Computed values

orthorhombic BaS$_{3}$ (barium trisulfide) (Aea2), (100) surface, 13.7 Å thick layer by PBEsol → E$_{surf}$ 0.29 J m⁻²
orthorhombic Cd$_{2}$Zn$_{3}$S$_{2}$Se$_{3}$ (Imm2), (100) surface, 6.0 Å thick layer by PET-OMAD-S+D3(BJ) (machine-learned potential) → E$_{surf}$ 0.67 J m⁻²
Ti4AuIn3 (P4/mmm), (110) surface, 6.2 Å film by PBEsol → E$_{surf}$ 1.50 J m⁻²
tetragonal Ti$_{2}$Nb$_{5}$Mo (I4/mmm), (100) surface, 9.1 Å thick layer by SOGGA (remark: doubtful: it includes the strain energy of another functional's geometry) → E$_{surf}$ 2.34 J m⁻²
monoclinic In$_{5}$P$_{2}$As$_{2}$Sb (Cm), (010) surface, 6.5 Å thick layer by PBEsol → E$_{surf}$ 0.59 J m⁻²
orthorhombic Pb$_{2}$SnS$_{3}$ (Pmmn), (010) surface, 12.4 Å thick layer by HSE06 → E$_{surf}$ 0.16 J m⁻²
Nb6Mo5Rh (Immm), (001) surface, 13.5 Å film by HSE06 (remark: doubtful: it includes the strain energy of another functional's geometry) → E$_{surf}$ 3.12 J m⁻²
cubic RhCo$_{3}$ (Pm-3m), (311) surface, 6.5 Å thick layer by HSE06 (remark: doubtful: it includes the strain energy of another functional's geometry) → E$_{surf}$ 1.98 J m⁻²
orthorhombic TiWB$_{2}$ (Pmc2$_{1}$), (010) surface, 9.0 Å thick layer by BLYP (remark: doubtful: it includes the strain energy of another functional's geometry) → E$_{surf}$ 3.04 J m⁻²
cubic V$_{3}$W (Fm-3m), (110) surface, 4.3 Å thick layer by HSE06 (remark: doubtful: it includes the strain energy of another functional's geometry) → E$_{surf}$ 3.01 J m⁻²
rhombohedral AgCu (R-3m), (11-20) surface, 8.3 Å thick layer by r²SCAN → E$_{surf}$ 1.19 J m⁻²
orthorhombic Ba$_{2}$MgBi$_{2}$ (Cmc2$_{1}$), (100) surface, 9.9 Å thick layer by HSEsol (remark: doubtful: it includes the strain energy of another functional's geometry) → E$_{surf}$ 0.66 J m⁻²
rhombohedral NiCu$_{3}$Al$_{3}$ (R3m), (11-20) surface, 5.4 Å thick layer by HSE06 (remark: doubtful: it includes the strain energy of another functional's geometry) → E$_{surf}$ 1.41 J m⁻²
orthorhombic BaZnCl$_{4}$ (Pbcn), (001) surface, 3.4 Å thick layer by r2SCAN+D4 → E$_{surf}$ 0.29 J m⁻²
tetragonal NiAu$_{4}$Cu$_{5}$ (P4/mmm), (110) surface, 7.9 Å thick layer by PBEsol → E$_{surf}$ 1.57 J m⁻²
trigonal Hf$_{3}$NbAl$_{2}$ (P-3m1), (11-20) surface, 9.5 Å thick layer by r2SCAN+D3(BJ) → E$_{surf}$ 2.28 J m⁻²
trigonal Mg$_{2}$ScPd$_{2}$ (P-3m1), (0001) surface, 11.0 Å thick layer by HISS (remark: doubtful: it includes the strain energy of another functional's geometry) → E$_{surf}$ 0.76 J m⁻²
orthorhombic Sc$_{7}$Rh$_{2}$Se$_{2}$ (Imm2), (010) surface, 14.0 Å thick layer by HSE06 (remark: doubtful: it includes the strain energy of another functional's geometry) → E$_{surf}$ 1.83 J m⁻²
Ti2NbPd (P4/mmm), (110) surface, 11.2 Å film by HSE06 (remark: doubtful: it includes the strain energy of another functional's geometry) → E$_{surf}$ 2.16 J m⁻²
orthorhombic Sc$_{2}$InN (Cmcm), (001) surface, 9.0 Å thick layer by MS1 (remark: doubtful: it includes the strain energy of another functional's geometry) → E$_{surf}$ 1.04 J m⁻²
hexagonal La$_{3}$RhNi$_{2}$Sn$_{3}$ (P-62m), (10-10) surface, 12.8 Å thick layer by HSE06 (remark: doubtful: it includes the strain energy of another functional's geometry) → E$_{surf}$ 1.13 J m⁻²
orthorhombic Au$_{4}$ZnGe (Fddd), (010) surface, 8.9 Å thick layer by HSE06 (remark: doubtful: it includes the strain energy of another functional's geometry) → E$_{surf}$ 0.79 J m⁻²
Mg2Rh6C (Fm-3m), (111) surface, 4.5 Å film by PET-OMat-S (machine-learned potential) → E$_{surf}$ 1.74 J m⁻²
tetragonal RuFe$_{2}$Al$_{3}$ (P4/mmm), (110) surface, 4.1 Å thick layer by HSE06 (remark: doubtful: it includes the strain energy of another functional's geometry) → E$_{surf}$ 1.56 J m⁻²
trigonal MgSc$_{2}$SnO$_{6}$ (P-3m1), (10-10) surface, 5.8 Å thick layer by mBEEF (remark: doubtful: it includes the strain energy of another functional's geometry) → E$_{surf}$ 0.83 J m⁻²
tetragonal NbV$_{5}$W$_{4}$ (P4/mmm), (110) surface, 8.6 Å thick layer by PBEsol → E$_{surf}$ 3.00 J m⁻²
V5Al3 (I4/mmm), (100) surface, 3.7 Å film by HSE06 (remark: doubtful: it includes the strain energy of another functional's geometry) → E$_{surf}$ 2.21 J m⁻²
orthorhombic Zr$_{2}$ZnIn (Pmmm), (110) surface, 7.4 Å thick layer by r²SCAN → E$_{surf}$ 1.52 J m⁻²
PbO2 (Pnma), (100) surface, 8.1 Å film by PBEsol+D3(BJ) (remark: doubtful: it includes the strain energy of another functional's geometry) → E$_{surf}$ 0.93 J m⁻²
CaCu2As2 (P4/nmm), (100) surface, 4.1 Å film by HSEsol (remark: doubtful: it includes the strain energy of another functional's geometry) → E$_{surf}$ 0.83 J m⁻²
orthorhombic Mo$_{2}$C (dimolybdenum carbide) (Pnnm), (010) surface, 7.8 Å thick layer by r²SCAN → E$_{surf}$ 3.13 J m⁻²
tetragonal Au$_{5}$Ag$_{2}$Cu (I4/mmm), (100) surface, 10.0 Å thick layer by PBEsol → E$_{surf}$ 1.23 J m⁻²